Relaxed structures from a DFT study of N on C's site at the Si core of the 30° Shockley partial in SiC (F-43m)

They can include metastable forms and reference structures, such as a clean host or a free molecule. Learned potentials proposed many of the starting structures, and made any amorphous part.

The defect in the dipole's cell (C287NSi288, charge +1), relaxed in r2SCAN:
576
Lattice="16.4965 -15.1155 0.7512 15.6266 15.1155 -0.6638 0 0 12.3218" pbc="T T T"
C 9.607 7.231 -0.272
Si 20.336 5.351 -0.166
C 20.321 7.226 -0.173
Si 11.403 7.854 -0.188
Si 22.09 7.861 -0.229
C 11.422 9.751 -0.168
C 16.854 2.198 -0.054
Si 13.271 2.826 -0.091
Si 18.615 2.833 -0.079
C 13.222 4.712 -0.141
C 18.572 4.715 -0.124
Si 15.002 5.338 -0.121
C 14.986 7.225 -0.132
Si 16.765 7.852 -0.128
C 16.771 9.737 -0.103
Si 13.219 10.371 -0.107
Si 18.547 10.363 -0.122
C 18.568 12.247 -0.07
Si 11.667 0.301 0.042
Si 16.934 0.312 0.032
C 13.267 12.263 -0.036
Si 15.068 12.898 -0.017
C 9.974 -0.362 0.116
Si 9.988 -2.251 0.229
Si 20.632 -2.188 0.182
C 22.52 -5.331 0.319
C 24.323 -2.758 0.337
Si 8.252 -4.814 0.366
Si 24.314 -4.684 0.389
C 8.273 -2.995 0.36
C 6.463 -5.393 0.452
Si 4.705 -2.233 0.548
Si 26.151 -2.178 0.657
C 4.734 -0.337 0.659
Si 3.047 0.319 0.745
C 31.68 -0.32 0.844
Si 29.928 0.316 0.899
C 3.234 2.211 0.914
C 26.304 -0.287 0.959
Si 5.057 2.821 0.975
Si 26.526 2.9 1.141
C 5.097 4.715 1.059
C 24.757 2.337 1.231
C 26.544 4.767 1.168
Si 6.903 5.319 1.19
Si 8.707 7.872 1.242
C 7.367 -0.502 1.26
C 8.784 2.146 1.318
C 10.524 4.703 1.329
Si 22.992 5.385 1.287
C 22.986 7.249 1.289
Si 10.564 2.81 1.385
Si 21.27 2.85 1.404
C 15.903 4.711 1.427
C 21.237 4.728 1.362
Si 12.312 5.335 1.382
Si 17.675 5.341 1.417
C 12.303 7.227 1.366
C 17.657 7.224 1.408
Si 14.091 7.852 1.406
Si 19.43 7.852 1.379
C 14.105 9.743 1.433
C 19.43 9.731 1.399
Si 15.891 10.37 1.448
C 23.087 -0.31 1.494
C 14.181 2.196 1.474
C 19.52 2.205 1.463
Si 15.95 2.827 1.474
C 15.932 12.26 1.51
Si 17.72 12.895 1.497
C 12.524 -0.324 1.62
C 17.846 -0.317 1.584
Si 9 0.27 1.571
Si 14.279 0.311 1.584
Si 19.598 0.32 1.554
Si 24.729 0.518 1.594
C 14.39 -12.902 1.689
Si 16.182 -12.271 1.67
C 16.227 -10.381 1.73
Si 18.017 -9.754 1.743
Si 16.22 -4.718 1.739
C 16.173 -2.833 1.689
Si 12.609 -2.208 1.707
Si 17.942 -2.202 1.685
Si 12.692 -9.732 1.781
C 12.69 -7.855 1.797
C 18.03 -7.863 1.765
Si 14.466 -7.229 1.766
Si 19.819 -7.238 1.801
C 14.446 -5.346 1.753
C 19.81 -5.346 1.782
Si 10.888 -4.733 1.816
Si 21.597 -4.713 1.831
C 10.855 -2.852 1.781
C 21.556 -2.822 1.766
Si 7.358 -2.303 1.841
Si 23.333 -2.163 1.789
C 23.414 -7.884 1.92
Si 9.136 -7.245 1.896
C 9.124 -5.38 1.908
C 25.219 -5.329 1.965
Si 5.575 -4.763 2.008
C 5.589 -2.893 2.037
Si 27.025 -4.728 2.114
Si 5.796 0.274 2.115
C 27.066 -2.833 2.19
Si 28.884 -2.217 2.265
C 2.187 -0.325 2.278
Si 0.441 0.316 2.328
C 29.029 -0.321 2.417
Si 27.299 0.322 2.509
C 5.987 2.154 2.506
C 27.375 2.225 2.645
Si 25.662 5.39 2.732
Si 7.815 2.745 2.781
Si 23.887 2.946 2.821
C 7.812 4.665 2.767
C 23.879 4.796 2.81
Si 9.605 5.321 2.842
C 9.607 7.23 2.809
Si 22.094 7.867 2.85
C 22.165 2.224 2.938
C 13.219 4.708 2.94
Si 20.341 5.351 2.913
C 14.987 7.225 2.949
C 20.325 7.23 2.907
Si 11.402 7.855 2.893
C 11.419 9.752 2.915
Si 22.22 0.33 3.044
C 11.483 2.185 2.968
C 16.858 2.199 3.025
Si 13.265 2.82 2.992
Si 18.619 2.833 3
C 18.575 4.716 2.955
Si 15.001 5.337 2.96
Si 16.768 7.853 2.953
C 16.777 9.741 2.977
Si 13.216 10.371 2.976
Si 18.558 10.368 2.958
C 13.258 12.265 3.048
C 18.6 12.259 3.008
C 15.192 -0.319 3.129
C 20.486 -0.31 3.121
Si 11.584 0.303 3.134
Si 16.944 0.313 3.111
Si 15.057 12.898 3.065
C 17.054 -12.903 3.2
Si 18.854 -12.274 3.213
C 13.511 -2.839 3.246
Si 15.271 -2.204 3.217
C 9.79 -0.342 3.216
Si 13.529 -12.263 3.253
C 13.566 -10.375 3.303
C 18.903 -10.383 3.284
Si 20.701 -9.763 3.339
Si 15.347 -9.747 3.281
C 15.354 -7.86 3.302
Si 11.803 -7.231 3.35
Si 17.136 -7.233 3.302
C 11.786 -5.356 3.341
C 17.12 -5.346 3.288
Si 13.553 -4.721 3.294
Si 18.901 -4.719 3.305
C 18.854 -2.831 3.25
Si 9.944 -2.218 3.314
Si 20.627 -2.196 3.266
C 10.032 -7.865 3.409
C 20.72 -7.865 3.356
Si 22.515 -7.24 3.432
C 22.521 -5.329 3.399
C 24.33 -2.748 3.412
C 6.456 -5.376 3.532
Si 8.218 -4.734 3.452
Si 24.317 -4.679 3.468
C 8.179 -2.818 3.452
Si 4.767 -2.243 3.624
Si 26.178 -2.187 3.732
C 4.945 -0.349 3.715
Si 3.145 0.304 3.807
C 31.653 -0.322 3.932
C 26.418 -0.316 4.05
Si 29.907 0.318 3.989
Si 24.774 0.526 3.958
C 3.257 2.199 3.988
Si 5.071 2.81 4.048
C 5.102 4.709 4.132
Si 26.538 2.906 4.22
C 26.551 4.773 4.249
C 24.782 2.343 4.338
Si 6.905 5.318 4.267
Si 8.707 7.873 4.322
C 8.75 2.127 4.417
C 10.517 4.694 4.412
C 21.236 4.729 4.444
Si 22.992 5.393 4.37
C 12.301 7.224 4.446
C 22.984 7.256 4.373
C 19.514 2.206 4.546
Si 10.551 2.797 4.473
Si 21.266 2.848 4.483
C 15.905 4.711 4.508
Si 12.309 5.33 4.463
Si 17.677 5.34 4.497
C 17.658 7.222 4.488
Si 19.431 7.85 4.46
Si 14.091 7.85 4.486
C 14.105 9.742 4.512
C 19.428 9.728 4.483
Si 15.892 10.369 4.527
C 23.198 -0.271 4.599
Si 14.283 0.31 4.646
Si 19.587 0.32 4.642
C 14.184 2.196 4.552
Si 15.954 2.826 4.554
C 15.934 12.26 4.585
Si 17.722 12.896 4.569
C 12.532 -0.326 4.668
C 17.838 -0.317 4.67
C 14.391 -12.901 4.774
Si 16.179 -12.269 4.753
C 16.227 -10.379 4.812
Si 18.016 -9.75 4.824
C 18.031 -7.86 4.846
Si 14.467 -7.227 4.848
C 14.446 -5.345 4.836
Si 16.22 -4.718 4.821
C 10.856 -2.856 4.836
C 16.171 -2.833 4.772
C 21.574 -2.808 4.845
Si 12.609 -2.211 4.774
Si 17.939 -2.202 4.768
Si 8.928 0.263 4.823
Si 12.695 -9.73 4.861
C 12.692 -7.852 4.88
Si 19.82 -7.235 4.882
C 19.814 -5.34 4.863
Si 10.889 -4.735 4.883
Si 21.603 -4.705 4.911
Si 23.362 -2.142 4.874
C 23.415 -7.885 4.999
Si 9.136 -7.246 4.957
C 9.126 -5.382 4.954
C 25.217 -5.328 5.046
Si 5.573 -4.77 5.101
Si 7.336 -2.296 5.103
Si 27.023 -4.727 5.199
C 5.577 -2.903 5.15
C 27.059 -2.831 5.284
C 2.2 -0.323 5.323
Si 28.877 -2.21 5.352
Si 0.449 0.316 5.384
Si 5.719 0.291 5.368
C 29.002 -0.314 5.521
Si 27.251 0.338 5.605
C 5.954 2.178 5.604
C 7.339 -0.489 5.682
C 27.375 2.232 5.732
C 7.806 4.674 5.849
Si 25.658 5.395 5.807
Si 7.796 2.76 5.872
Si 23.893 2.914 5.886
C 23.882 4.781 5.889
Si 9.604 5.323 5.923
C 9.607 7.231 5.889
Si 22.092 7.859 5.932
C 11.499 2.186 6.046
C 22.164 2.227 6.017
C 13.223 4.712 6.02
C 18.574 4.714 6.038
Si 15.003 5.338 6.04
Si 20.339 5.349 5.993
C 14.986 7.225 6.029
C 20.323 7.225 5.989
Si 11.403 7.854 5.973
Si 16.766 7.851 6.033
C 11.422 9.751 5.995
Si 18.548 10.363 6.038
Si 22.255 0.344 6.104
C 16.857 2.198 6.109
Si 13.272 2.826 6.07
Si 18.619 2.832 6.083
C 16.771 9.737 6.058
Si 13.219 10.371 6.055
C 18.568 12.247 6.09
C 13.266 12.264 6.126
Si 15.067 12.898 6.144
C 15.176 -0.318 6.212
C 20.505 -0.303 6.185
Si 11.667 0.301 6.203
Si 16.935 0.312 6.193
C 17.058 -12.904 6.276
Si 13.529 -12.263 6.336
Si 18.858 -12.275 6.288
C 13.501 -2.834 6.327
C 18.858 -2.829 6.329
Si 15.265 -2.203 6.298
Si 20.631 -2.189 6.34
C 9.974 -0.362 6.277
C 13.567 -10.374 6.385
C 18.905 -10.384 6.359
Si 20.703 -9.767 6.416
Si 15.348 -9.746 6.362
C 15.355 -7.86 6.383
C 20.721 -7.868 6.435
Si 11.799 -7.227 6.429
Si 17.137 -7.233 6.383
C 11.777 -5.349 6.423
C 17.122 -5.345 6.369
Si 13.548 -4.717 6.375
Si 18.903 -4.718 6.385
Si 9.988 -2.251 6.39
C 10.024 -7.851 6.489
Si 22.515 -7.242 6.512
C 22.519 -5.331 6.48
Si 8.253 -4.814 6.527
Si 24.313 -4.682 6.549
C 8.273 -2.995 6.522
C 24.32 -2.757 6.496
C 6.464 -5.394 6.614
Si 4.706 -2.234 6.709
Si 26.146 -2.175 6.814
C 4.734 -0.337 6.82
Si 3.047 0.319 6.906
C 31.68 -0.32 7.007
C 26.297 -0.279 7.121
Si 29.928 0.318 7.058
C 3.234 2.211 7.075
Si 5.057 2.821 7.136
C 5.097 4.715 7.22
Si 26.528 2.905 7.288
C 26.546 4.77 7.327
C 7.367 -0.502 7.421
C 24.754 2.357 7.422
Si 6.903 5.32 7.351
Si 22.994 5.388 7.444
Si 8.707 7.873 7.403
C 8.784 2.146 7.479
Si 10.565 2.811 7.546
C 10.524 4.703 7.49
C 21.239 4.729 7.527
Si 12.313 5.335 7.543
C 12.303 7.227 7.527
C 22.986 7.251 7.459
Si 19.431 7.852 7.539
C 14.181 2.196 7.635
C 19.525 2.205 7.632
Si 15.951 2.827 7.635
Si 21.274 2.85 7.56
C 15.903 4.711 7.588
Si 17.675 5.341 7.577
C 17.658 7.224 7.568
Si 14.092 7.852 7.567
C 14.105 9.743 7.594
C 19.43 9.731 7.56
Si 15.892 10.37 7.609
C 17.847 -0.316 7.746
C 23.09 -0.304 7.658
Si 9 0.27 7.732
Si 14.279 0.311 7.745
Si 19.6 0.32 7.713
Si 24.725 0.536 7.744
C 15.933 12.26 7.671
Si 17.72 12.895 7.658
Si 16.184 -12.27 7.834
Si 17.942 -2.202 7.846
C 12.525 -0.324 7.781
C 14.393 -12.901 7.856
C 16.229 -10.381 7.892
Si 18.018 -9.753 7.904
Si 12.694 -9.731 7.937
C 18.031 -7.863 7.927
Si 14.466 -7.228 7.926
C 14.446 -5.345 7.914
C 19.811 -5.345 7.943
Si 16.22 -4.717 7.9
C 10.855 -2.852 7.942
C 16.174 -2.832 7.85
C 21.557 -2.82 7.926
Si 12.609 -2.208 7.868
Si 23.333 -2.161 7.947
C 12.691 -7.854 7.957
Si 19.819 -7.238 7.962
Si 10.888 -4.732 7.977
Si 21.597 -4.712 7.991
Si 7.358 -2.303 8.002
C 23.414 -7.883 8.081
Si 9.136 -7.244 8.056
C 9.125 -5.379 8.07
C 25.219 -5.327 8.127
Si 5.575 -4.763 8.169
C 5.589 -2.893 8.198
Si 27.025 -4.725 8.275
Si 5.796 0.275 8.276
C 27.063 -2.825 8.352
Si 28.884 -2.216 8.425
C 2.188 -0.325 8.439
Si 0.442 0.316 8.489
C 29.026 -0.318 8.579
Si 27.299 0.324 8.664
C 5.987 2.154 8.666
C 27.358 2.228 8.811
Si 7.816 2.745 8.942
C 7.812 4.665 8.928
Si 25.665 5.392 8.884
Si 23.882 2.956 8.96
C 23.885 4.788 8.985
Si 9.606 5.321 9.003
C 9.607 7.23 8.97
Si 22.092 7.87 9.012
C 11.482 2.185 9.129
C 22.184 2.227 9.117
C 13.219 4.708 9.1
C 18.574 4.716 9.117
Si 15.001 5.337 9.121
Si 20.338 5.354 9.073
C 14.987 7.225 9.11
C 20.323 7.231 9.068
Si 11.403 7.855 9.053
Si 16.767 7.853 9.113
C 16.777 9.741 9.138
C 11.419 9.754 9.075
Si 13.216 10.372 9.136
Si 18.558 10.368 9.118
Si 22.22 0.332 9.204
C 16.858 2.199 9.186
Si 13.265 2.82 9.153
Si 18.617 2.834 9.162
C 13.258 12.266 9.208
C 18.6 12.259 9.169
Si 15.058 12.898 9.226
C 15.192 -0.319 9.29
C 20.49 -0.307 9.284
Si 11.584 0.303 9.295
Si 16.944 0.313 9.272
C 17.056 -12.903 9.363
Si 13.529 -12.261 9.415
Si 18.855 -12.274 9.374
C 18.903 -10.382 9.445
Si 15.348 -9.746 9.442
C 17.121 -5.345 9.45
C 13.511 -2.839 9.407
C 18.856 -2.83 9.412
Si 15.271 -2.204 9.378
Si 20.629 -2.194 9.427
C 9.79 -0.342 9.378
C 13.563 -10.375 9.464
Si 20.701 -9.762 9.5
C 15.353 -7.86 9.463
C 20.721 -7.863 9.517
Si 11.803 -7.232 9.509
Si 17.136 -7.233 9.463
C 11.785 -5.357 9.502
Si 13.553 -4.721 9.455
Si 18.902 -4.718 9.466
Si 9.943 -2.218 9.475
C 10.032 -7.867 9.57
Si 22.516 -7.238 9.593
C 22.522 -5.326 9.56
Si 8.217 -4.733 9.613
Si 24.317 -4.678 9.629
C 8.179 -2.818 9.614
C 24.329 -2.742 9.574
C 6.456 -5.375 9.695
Si 4.767 -2.242 9.785
Si 26.173 -2.186 9.894
C 4.946 -0.349 9.876
Si 3.146 0.304 9.968
C 31.652 -0.321 10.092
Si 29.907 0.318 10.15
Si 24.769 0.522 10.101
C 3.258 2.199 10.149
C 26.408 -0.293 10.215
Si 5.072 2.811 10.209
C 5.103 4.71 10.293
Si 26.555 2.908 10.378
C 26.535 4.757 10.409
Si 6.905 5.319 10.428
N 24.784 2.347 10.482
Si 22.985 5.396 10.531
C 22.983 7.255 10.535
Si 8.707 7.873 10.483
C 8.75 2.128 10.578
Si 10.551 2.797 10.633
Si 21.259 2.855 10.646
C 10.517 4.694 10.573
C 21.233 4.732 10.605
Si 12.309 5.33 10.624
C 12.301 7.224 10.606
C 17.657 7.223 10.649
Si 14.091 7.85 10.647
Si 19.429 7.851 10.621
C 19.428 9.729 10.644
C 14.183 2.196 10.712
C 19.514 2.207 10.707
Si 15.951 2.827 10.714
C 15.904 4.711 10.668
Si 17.675 5.341 10.657
C 14.105 9.742 10.672
Si 15.892 10.369 10.687
C 15.934 12.26 10.745
Si 17.722 12.896 10.73
C 12.532 -0.327 10.829
C 17.838 -0.317 10.83
C 23.21 -0.247 10.768
Si 14.283 0.31 10.806
Si 19.587 0.321 10.804
C 14.388 -12.9 10.935
Si 16.18 -12.268 10.914
C 16.171 -2.833 10.933
Si 12.609 -2.211 10.935
Si 17.939 -2.202 10.929
C 16.226 -10.379 10.973
Si 12.695 -9.735 11.021
Si 18.016 -9.749 10.985
C 12.686 -7.859 11.04
C 18.031 -7.859 11.007
Si 14.465 -7.231 11.008
Si 19.822 -7.233 11.043
C 14.444 -5.348 10.997
C 19.817 -5.337 11.024
Si 10.889 -4.736 11.044
Si 16.219 -4.719 10.982
C 10.855 -2.858 10.997
C 21.58 -2.798 11.007
Si 23.371 -2.138 11.043
Si 8.928 0.263 10.984
Si 9.135 -7.247 11.118
C 9.125 -5.384 11.115
Si 21.606 -4.702 11.072
C 23.415 -7.884 11.159
C 25.218 -5.327 11.207
Si 5.572 -4.768 11.262
C 5.576 -2.901 11.311
Si 7.336 -2.296 11.264
Si 27.023 -4.726 11.358
C 27.058 -2.827 11.442
Si 28.878 -2.211 11.513
C 2.2 -0.323 11.483
Si 0.449 0.316 11.545
Si 5.719 0.291 11.529
C 29.002 -0.313 11.68
C 7.339 -0.489 11.843
Si 27.252 0.33 11.776
C 5.954 2.178 11.765
C 27.35 2.229 11.885
Si 7.796 2.76 12.033
C 7.806 4.674 12.01
C 23.889 4.764 12.033
Si 25.66 5.393 11.976
Si 23.882 2.915 12.069
Si 9.604 5.323 12.084
C 11.499 2.186 12.207
C 22.17 2.226 12.165
C 20.504 -0.301 12.345
Si 22.254 0.341 12.275
C 17.059 -12.904 12.436
Si 18.859 -12.275 12.449
C 15.175 -0.319 12.373
Si 13.524 -12.263 12.494
C 13.562 -10.377 12.545
C 18.905 -10.384 12.52
Si 15.347 -9.747 12.523
C 15.353 -7.861 12.543
Si 17.136 -7.233 12.544
C 17.122 -5.345 12.53
Si 13.547 -4.719 12.536
Si 18.903 -4.717 12.546
C 13.5 -2.835 12.488
C 18.859 -2.828 12.49
Si 15.264 -2.204 12.459
Si 20.703 -9.767 12.577
C 10.023 -7.855 12.65
C 20.721 -7.867 12.596
Si 11.798 -7.229 12.592
C 11.776 -5.351 12.583
Si 22.515 -7.242 12.673
